Computed values

According to DFT-PBEsol, antiperovskite SnSr₃O (ε_biax = -2.4% in the (001) plane) has a volume of 25.5 A^3/atom.

According to PBE0, InGaAl2P4 in Cm (-4.5% biaxial strain in the (001) plane, other dimensions held) has a calculated smallest direct gap of 3.039 eV.